DFT results

At the DFT-HSE06 level, the neutral V$_{\mathrm{Al}}$ defect in rhombohedral Sc$_4$Cu$_2$GaAl (R$\bar{3}$m, #166) (32 atoms per supercell) shows a DOS near E$_F$ (about ±0.4 eV) of 0.542 states/eV per atom. According to rVV10, a two-dimensional structure of rhombohedral uranium difluoride dioxide (R$\bar{3}$m, #166) (number of layers: 4) has a calculated bandgap of 2.24 eV. According to r2SCAN+rVV10, a two-dimensional structure of rhombohedral Pt$_3$TeS$_4$Se (R3, #146) (1-layer-thick film) (remark: doubtful) has an ionization potential (IP) of 5.72 eV. According to DFT-HSE06, a neutral Ag-on-Au antisite (9-fold site) in Au8Ag3Ga2 (Cmmm) (26-atom cell) has a DOS near E$_F$ (about ±0.4 eV) of 0.261 states/eV per atom. According to DFT-PBEsol, the (001) surface plane of orthorhombic tungsten digermanide (Pnma, #62) (17.1 Å thick film) has a surface formation energy of 2.63 J/m^2. According to SevenNet-0 (machine-learned potential), tetragonal Nb$_5$Mo$_4$Fe (P4/mmm, #123) has a bulk elastic modulus of 223 GPa. According to DFT-PBEsol, a neutral Cu vacancy in CuCrO4 (C2/c) (36-atom cell) has an average displacement of first-nearest-neighbor atoms away from the defect site of 0.205 Å and a maximum atomic displacement in the host lattice of 0.308 Å. At the DFT-HSE06 level, the (100) surface of Y2Sc2CSb2 (I4/mmm) (6.7 Å film) shows a DOS near E$_F$ (about ±0.2 eV) of 0.477 states/eV per atom.